Computed values

crystal, case, method, remark, "binding energy (positive if bound) relative to 2 separate atoms of interstitial F 4.1 Å into the amorphous HfO2, Fermi level at the VBM of amorphous InGaZn4O7 [eV]", "binding energy (positive if bound) relative to 2 separate atoms of interstitial F 4.1 Å into the amorphous HfO2, Fermi level at mid-gap of amorphous InGaZn4O7 [eV]", "energy gained by binding 2 separate interstitial F atoms from 4.1 Å into a-HfO2 (positive if bound), EF at the bottom of the a-InGaZn4O7 conduction band [eV]"
an O vacancy with added 2 F near the interface of amorphous HfO2 on amorphous InGaZn4O7, 1.0 Å into the amorphous HfO2 from interface 1, HSE06, one site in one model; the defect moves or rebonds away from this site; a lower structure may be missing; not checked against measurements, -5.81, -0.86, 0.18